SrPbOSe2 [Pnma, orthorhombic]
functional: r²SCAN+rVV10
mean atomic volume: 24 Å3/atom